Calculated properties

Calculations on ZnCuOS (Pmmm) with PBE yield a calculated band gap E_g of 0.00 eV.